According to GGA-PBE, Ge3 Si1 (space group P$\bar{6}$m2) has a volume of 23.0 Å³/atom.
According to PET-OMAD-S (machine-learned potential), B2 In1 N3 (space group Cmc2$_1$) (-1.5% isotropic strain within the (100) plane) has an energy relative to the unstrained cell of 8.485 meV/atom and a mean in-plane stress, positive in tension of -11.18 GPa.
According to GGA-PBE, GeSiO4 (space group Cmmm) (+3% shear strain between [010] and [100]) has a static dielectric constant of 13.4.
According to PBE+D2, CoFe (space group R-3m) (at 7.5 GPa) has a density of states within about 0.2 eV of the Fermi level of 1.082 states/eV per atom, a mean Fermi velocity of 2.957 10⁵ m/s, a spin polarisation near the Fermi level of -56.48 % and a largest spin moment on one atom of 2.435 μB. When CoFe (CuZn type, Pm-3m) at ambient pressure is measured, the ordered moment is 3 μB (for Fe, ordered state).